Simulation summary

| Crystal | Symmetry | Theory | Remark | Excess enthalpy over a mechanical mixture of P-3m1 NaHf2N3 and P-3m1 NaZr2N3 [meV atom⁻¹] |
|---|---|---|---|---|
| NaHfZrN3 | C2/m | r²SCAN+D3(BJ)-ATM | doubtful: it includes the strain energy of another functional's geometry | 1.118 |